Simulation summary

- VFe2Hf (space group Fm-3m): PBEsol elastic constant C12 145.5 GPa, elastic constant C44 46.22 GPa, largest spin moment on one atom 0.676 μB, Drude plasma energy (mean over directions) 4.177 eV, resistivity times mean free path, ρλ (mean over directions) 8.931 10⁻¹⁶ Ω m², Poisson's ratio (Hill average) 0.367
- Li3Ag3SbAs (space group P3m1): r2SCAN (remark: doubtful: it includes the strain energy of another functional's geometry) energy of formation -0.37 eV/atom
- In3Ga2AlN6 (space group P3m1): GFN1-xTB (tight binding) elastic constant C44 28.94 GPa
- KCu4Se3 (space group P4/mmm), fixed KCu4S3 cell: PBEsol density of states within about 0.2 eV of the Fermi level 0.320 states/eV per atom
- BaSrTiSnO6 (space group P42/mmc): r2SCAN0 (remark: doubtful: the cells may differ in a second way, such as a distortion that only some of them made, so their differences needn't come from the stated change) calculated band gap 5.34 eV
- Al4PAsSb2 (space group P3m1): PBE mean electron mass 0.20 m_e
- Cd2SeTe (space group P-4m2): rev-vdW-DF2 (remark: without LO-TO splitting) top optical phonon 163 cm-1
- Nb2SSe3, sheet: CHGNet 0.3.0 (machine-learned potential) mean in-plane Young's modulus of the sheet 33.13 N/m
- Ti2AlO4 (space group Fd-3m), pressure: 12 GPa: GFN1-xTB (tight binding) volume 8.7 Å³/atom
- cubic perovskite YAlO3 (space group Pm-3m): PBEsol (remark: without LO-TO splitting) top optical phonon 806 cm-1
- MgZn3Se2Te2 (space group P3m1), biaxial ε∥ = +0.8%, (0001) plane: HSE06 calculated band gap 1.73 eV
- ilmenite ZnSnO3: MACE-MPA-0 (machine-learned potential) shear modulus (Hill average) 38.25 GPa, Young's modulus (Hill average) 105.8 GPa, elastic constant C11 265.6 GPa, elastic constant C12 136.2 GPa, elastic constant C13 89.18 GPa, elastic constant C33 217.5 GPa
- Sn (space group P63/mmc): WC (remark: doubtful) density of states within about 0.2 eV of the Fermi level 0.064 states/eV per atom
- Y3TaO7 (space group C2221), +3% biaxial strain in the (001) plane: MACE-MPA-0 (machine-learned potential) energy relative to the unstrained cell 16.17 meV/atom, mean in-plane stress, positive in tension 6.161 GPa
- MgZnTe2 (space group P3m1): r2SCAN+D3(BJ) volume 30.5 Å³/atom
- Co3Cu5 (space group P2/m): PBE volume 11.6 Å³/atom